Within PBEsol, the Au impurity on the (111) surface of Ni (space group No. 225) (stepped (332) slab, no reconstruction, step type: B (close-packed, triangular microfacet), terrace width: 11.3 Å, coverage: 1 Au per 7.3 Å of step, adatom site: terrace hcp) is found to have a magnetic moment of Au of 0.1 μB.